Compound  Case  Functional  Remark  Result
Ru(0001) with one hcp-bound O atom per four top-layer Ru atoms (2×2 periodicity)  surface Ru atom (bonded to 9 Ru, and to Cl of the adsorbate; 1.2 Å below the adsorbate-free surface's top heavy atom; one of 2 alike) beside intact adsorbed ZrCl4, surface coverage 0.99 nm⁻²  r2SCAN ΔSCF on r2SCAN+rVV10 geometries  its lab check passed, but had no case like this  core-level Ru 3d5/2 binding energy (from the Fermi level, calibrated to one measured line) 279.68 eV; core-level Ru 3d5/2 binding-energy shift (relative to the substrate's own line) -0.31 eV; initial-state part of the Ru 3d5/2 shift (relative to the substrate's own line) -0.27 eV; final-state (screening) part of the Ru 3d5/2 shift (relative to the substrate's own line) -0.04 eV
pristine RuAl (110) facet  surface Ru atom (bonded to 6 Al and 4 Ru, and to Mg of the adsorbate; level with the adsorbate-free surface's top heavy atom; one of 2 alike) beside reacted MgCp2 (split into C5H5Mg (on Al and Ru) and C5H5 (on Ru)), surface coverage 1.00 nm⁻²  PBEsol ΔSCF on r2SCAN+rVV10 geometries  its lab check passed, but had no case like this; its calibration, in a metal, may not carry over; other products may be lower  core-level Ru 3d5/2 binding energy (from the Fermi level, calibrated to one measured line) 278.55 eV